Simulation summary

Al [Fm-3m], Ag on Al's site next to a vacancy of Al, in the lowest form on its migration path; PBEsol (remark: this method missed its lab check); V_rel -5.0 Å^3
monoclinic HfZrO4 [Pc, monoclinic], point defect Au_{Hf}, ordered phase of the alloy, minimum-energy defect configuration at each q; r2SCAN (remark: not checked against measurements); defect relaxation volume in charge state +1 at EF = E_VBM 3.1 Å^3; relaxation volume for q = +1, EF at the CBM 5.1 Å^3; sensitivity of the defect formation energy to biaxial tensile strain in the (001) plane, charge state +1, electron chemical potential at the VBM -62 meV/%; formation energy strain slope, uniaxial tension ∥ [100], q = +1, EF − E_VBM = 0 -74 meV/%
cubic BN [F-43m, cubic], C_{B}-V_{N} pair, most favourable atomic arrangement for each defect charge; r2SCAN (remark: not checked against measurements); defect relaxation volume in charge state +1 at EF = E_VBM -1.5 Å^3; relaxation volume for q = +1, EF at the CBM -1.0 Å^3; sensitivity of the defect formation energy to biaxial tensile strain in the (001) plane, charge state +1, electron chemical potential at the VBM 57 meV/%; strain derivative of the defect formation energy for uniaxial stress along [110] (tensile strain positive), charge state +1, EF at the VBM, minimum over defect orientations -27 meV/%; maximum strain derivative of the defect formation energy over orientations, uniaxial tension along [110], charge state +1, Fermi level at the VBM 85 meV/%
W [Im-3m], Cd on W's site; RPBE (remark: the same calculation in PBEsol missed its lab check); V_rel 3.1 Å^3; formation energy sensitivity to equibiaxial tensile strain in the (110) plane, ∂E_form/∂ε -67 meV/%; strain derivative of the defect formation energy under uniaxial tension along [100] -25 meV/%
orthorhombic TiSi2 [Cmcm, orthorhombic], point defect V_{Ti}; r2SCAN; defect relaxation volume (108-site supercell) -4.9 Å^3
wurtzite AlN [P63mc, hexagonal], Zn_{Al}-H_{i} pair, most favourable atomic arrangement for each defect charge; HSE06 (remark: not checked against measurements); relaxation volume in charge state 0 8.3 Å^3; formation energy sensitivity to equibiaxial tensile strain in the (001) plane for the defect with charge 0, ∂E_form/∂ε -114 meV/%; strain coefficient of the formation energy for uniaxial stress along [100], tension positive, charge state q = 0 -41 meV/%
3C-SiC, O_{C}-H_{i} pair, most favourable atomic arrangement for each defect charge; r2SCAN (remark: not checked against measurements); defect relaxation volume in charge state +1 at EF = E_VBM 4.0 Å^3; relaxation volume for q = +1, EF at the CBM 3.5 Å^3; min. slope of formation energy vs. (001) biaxial tensile strain across orientational variants of the defect, q = +1, EF = VBM -142 meV/%; upper bound over defect orientations of the formation energy change per unit tensile biaxial strain in the (001) plane, charge +1, Fermi level at VBM 56 meV/%; strain derivative of the defect formation energy for uniaxial stress along [110] (tensile strain positive), charge state +1, EF at the VBM, minimum over defect orientations -75 meV/%; maximum strain derivative of the defect formation energy over orientations, uniaxial tension along [110], charge state +1, Fermi level at the VBM 31 meV/%
Mo [Im-3m], interstitial He, most stable site, He next to 4 Mo; r2SCAN (remark: rough, from a coarse k-mesh); V_rel 6.0 Å^3
HfO2 [Pca21], interstitial Cr, in the lowest form on its migration path; PBEsol (remark: not checked against measurements); defect relaxation volume in charge state +3 at EF = E_VBM 16.8 Å^3; relaxation volume for q = +3, EF at the CBM 22.3 Å^3
cubic Mo3Si [Pm-3n, cubic], point defect W_{Mo}; r2SCAN; defect relaxation volume (216-site supercell) 0.4 Å^3; shortest defect–Mo distance 2.46 Å; Bader net charge of the tungsten atom forming the defect 0.09 e
sapphire (Al2O3), point defect He_{i}, in the lowest-lying minimum on its diffusion path; HSE06 (remark: not checked against measurements); relaxation volume in charge state 0 3.0 Å^3
diamond cubic Si [Fd-3m, cubic], point defect Cr_{i}, most favourable atomic arrangement for each defect charge; DD-r2SCAN; defect relaxation volume in charge state +1 at EF = E_VBM 8.3 Å^3; relaxation volume for q = +1, EF at the CBM 5.6 Å^3; sensitivity of the defect formation energy to biaxial tensile strain in the (001) plane, charge state +1, electron chemical potential at the VBM -65 meV/%; formation energy strain slope, uniaxial tension ∥ [110], q = +1, EF − E_VBM = 0 -30 meV/%